r2SCAN meta-GGA predicts that tetragonal YIr2In7 in #139 has an Ir Bader charge of -1.37 e.